Computed values

Within GFN1-xTB (tight binding), willemite-II trisilicon tetranitride (-3% biaxial strain in the (110) plane) (remark: doubtful) is found to have a harmonic mean of the directional hole effective masses of 2.221 m₀. Within LDA, cubic rubidium tribromoplumbate (Pm-3m) (on the lattice of CsPbBr3) is found to have a harmonic mean of the directional hole effective masses of 0.137 m₀.